DFT results

Crystal, System, Theory, Entropy at 298 K and 1 bar relative to the separated reactants [J/(mol K)], Nb-Al distance (additional bond between the two reactants) [Å], Nb-Al Mayer bond order (additional bond between the two reactants), H-Al distance (additional bond between the two reactants) [Å], H-Al Mayer bond order (additional bond between the two reactants), Total Hirshfeld charge on the first reactant's atoms [e]
reactant complex (RC) for the ligand-exchange reaction NbHCl4 + AlH3 → NbH2Cl3 + AlH2Cl in the gas phase, singlet spin state, ωB97X-D3(BJ), -157.6, 2.84, 0.45, 1.72, 0.41, 0.04